| formula | space group | method | E$_{form}$ [eV atom⁻¹] |
|---|---|---|---|
| Ba$_2$YbTaO$_6$ | Fm$\bar{3}$m, cubic | r2SCAN+D3 | -3.43 |
| Cs$_2$CuNbSe$_4$ | Fddd, orthorhombic | B3LYP | -1.22 |
| perovskite KCuF$_3$ | I4/mcm, tetragonal | r2SCAN-L | -2.27 |
| LaCuOS | P4/nmm, tetragonal | MS2 | -2.10 |